InP(110)-supported Bi_3 cluster (bare support), no chemical reaction with the support
functional: rev-vdW-DF2
remark: the same calculation in r2SCAN+rVV10 missed its lab check
energy of the heaped or upright form relative to the flat-lying form: 0.60 eV

adsorbate-free Ru (0001) facet, N atom (bonded to 3 C and Al) of intact adsorbed AlH3(NMe3), surface concentration Γ = 0.99 nm⁻²
functional: PBEsol ΔSCF on r2SCAN+rVV10 geometries
remark: its lab check passed, but had no case like this; the hole is probably overscreened in this small cell
N 1s core-level binding energy relative to E_F (calibrated against one experimental peak): 402.22 eV

cubic diamond (carbon), N_{i}, N↑ − N↓ equivalent to 1 μB at q = 0 and 0 μB at q = -1
functional: r2SCAN + one-dimensional multiphonon theory with HSE06 coupling
remark: other routes probably dominate; such values missed their lab check badly, and real capture can be far faster
direct multiphonon-emission cross section for conduction-band electron capture at room temperature, q = 0: 6.7e-23 cm²

disilicon dinitride oxide [Cmc2_1], (Al_{Si}–P_{Si}) defect complex, lowest-energy structure taken separately for each charge
functional: HSE06 hybrid DFT
remark: not checked against measurements
(+1/0) donor level above the valence band: 0.20 eV
pressure coefficient of the energy separation from the VBM up to the (+1/0) level: 13 meV/GPa
pressure coefficient of the depth of the (+1/0) charge transition level below the conduction band edge: 45 meV/GPa

Ni(iPr-dad)2 adsorbed on Ni/Si-terminated NiSi(111) precovered with 1.3 N(CH3)2 per nm², 1.54 nm² cell, iPr-dad: 1,4-diisopropyl-1,4-diazabutadiene
functional: rev-vdW-DF2
remark: this method missed its lab check on clean surfaces
adsorbate binding energy (negative = attractive): -1.68 eV
coverage-induced change in adsorption energy from the clean surface (positive if weaker): 0.18 eV

NH3-assisted hydrolysis of the Si–O bond in Si(CH3)2(OH)-OSi(OH)3 (a low-k organosilicate cluster model) in aqueous solution, 3 additional explicit H₂O, etchant at 1 mol L⁻¹, associative reaction path
functional: ωB97M-V/SMD//B3LYP-D4
remark: this method missed its lab check; in ωB97M-V/SMD it lies below a neighboring minimum, so is no barrier from that side
ΔG at 25 °C from the separated reactants to the first transition state (Si–O bond formation with hydrogen transfer): 68.4 kJ mol⁻¹

4H-carborundum, (C_{Si}–Sc_{Si}) defect complex, 4H polytype, charge 0, spin 1/2, on the hexagonal site of Si and the quasi-cubic site of Si, about Cs symmetry, nucleus: Si with 4 C at 1.87 to 1.89 Å, 1.87 Å from the atom with the most spin
functional: PBEsol on HSE06 geometries
remark: the isotropic part lacks core polarization
isotropic HFCC of ²⁹Si: 21.6 MHz
axial spin-dipolar term b of the ²⁹Si A-tensor (A∥ = a_iso + 2b): 0.23 MHz

diffusion of the pair of substitutional As and a vacancy on Si sites along the Σ3 (111)[1-10] symmetric tilt grain boundary in diamond-cubic Si, defect charge 0
functional: HSE06 hybrid DFT
remark: not checked against measurements
energy change on moving the defect from bulk silicon to its segregation site (negative if trapped): -0.02 eV

amorphous In-Ga-Zn oxide (In:Ga:Zn = 1:3:6), O atom (neighbours Ga at 1.86 Å (which has 4 O), Ga at 1.88 Å (4 O), Zn at 2.02 Å (4 O), Zn at 2.18 Å (4 O); H at 2.25 Å; 2.25 Å from the defect) at interstitial H (charge -1; as H on metal; nearest metals Zn at 1.7 Å, Ga at 1.9 Å, Zn at 2.1 Å, Ga at 2.4 Å and Zn at 2.9 Å)
functional: r2SCAN ΔSCF
remark: not checked against measurements; a learned potential made the glass; usually not the lowest form at this charge; without the cell's charged background, about 0.2 eV higher per unit of positive charge
O 1s core-level shift (CLS) from the mean O binding energy in the pristine film: 0.71 eV

bare wurtzite ZnO(10-10), ordered monolayer of the phosphonic acid C12H27O3P (R-PO(OH)2 → RPO3H* + H*, R = dodecyl, H* on a surface anion)
functional: rev-vdW-DF2
remark: this kind of calculation missed its lab check; at one density or more, a proton has passed between the heads, so the equation gives their average form
surface coverage that minimizes the energy per molecule (out of 2.39, 2.98 and 3.98): 2.98 molecules/nm²

monoclinic ZrO2 [P21/c], Ni on Zr's site, charge -2, spin 1, about C1 symmetry, nucleus: Ni with 5 O at 1.98 to 2.27 Å, part of the defect and with the most spin
functional: r2SCAN on HSE06 geometries
net unpaired spin inside the atomic Voronoi polyhedron: 1.704 electrons

amorphous multicomponent oxide with In, Ga and Zn cations in a mole ratio of 4:2:3, O atom (neighbours Zn at 1.88 Å (which has 3 O), Zn at 1.97 Å (4 O), In at 2.00 Å (4 O); 2.32 Å from the defect) at an O vacancy holding one H (charge 0; as H on metal; the missing O was bonded to 2 In and 1 Zn; nearest metals Zn at 1.9 Å, In at 1.9 Å, In at 2.9 Å, In at 2.9 Å and Ga at 3.2 Å)
functional: r2SCAN meta-GGA
remark: a learned potential made the glass; this form is never the stable one in HSE06
l = 0 component of the spin population in the atom's PAW augmentation sphere: 0.002 electrons
p-orbital spin population in the atom's PAW sphere: 0.052 electrons

amorphous SiO2 with a free OH coverage of 1.4 per nm², reaction Si(CF3COO)2* + CF3COOH(g) → Si(CF3COO)3* + H* (on O) at a top Si atom (originally bonded to 4 O), surface unit cell of 1.45 nm²
functional: r2SCAN+rVV10
remark: not checked against measurements; a state may be metastable; another Si also takes a fifth neighbour, which the equation doesn't show; one patch of a glass that a learned potential made; the site is in a strained three-membered ring; the surface is metastable, as it has a lower form
reaction energy of the ligand's uptake: -0.51 eV

zinc-blende GaAs [F-43m], Si on As's site next to Si on As's site, charge -1, spin 1/2, about C2v symmetry, nucleus: Ga with 1 Si at 2.38 Å and 3 As at 2.46 to 2.48 Å, 2.38 Å from the atom with the most spin, mean of 4 alike
functional: PBEsol on HSE06 geometries
remark: probably depends on the cell's size; the isotropic part lacks core polarization
isotropic hyperfine parameter a(⁶⁹Ga): -16.7 MHz
⁶⁹Ga anisotropic hyperfine parameter b (A∥ = a + 2b): -0.54 MHz

monoclinic HfO2 [P21/c], Sc on Hf's site next to Si on Hf's site, charge -2, spin 1/2, about C1 symmetry, nucleus: Sc with 7 O at 2.05 to 2.31 Å, part of the defect, 2.88 Å from the atom with the most spin
functional: HSE06 hybrid DFT
remark: transition-metal guests' couplings missed their lab check
weakest principal component of the scandium-45 hyperfine interaction: 5.34 MHz
eigenvalue of the hyperfine matrix A(⁴⁵Sc) with the middle absolute value: 5.66 MHz
principal ⁴⁵Sc hyperfine coupling constant (largest in magnitude): 7.69 MHz
core spin-polarisation part of the isotropic HFCC of scandium-45: -0.04 MHz

elementary step CH3N(CH2)CH2* → CH2N(CH2)CH2* + H* on the Al/Cu-terminated η2-CuAl(001) surface, with cell axes ordered b < c < a
functional: r2SCAN+rVV10//rev-vdW-DF2
remark: the same calculation in rev-vdW-DF2 missed its lab check
intrinsic activation energy of the surface step, from the adsorbed reactant: 1.48 eV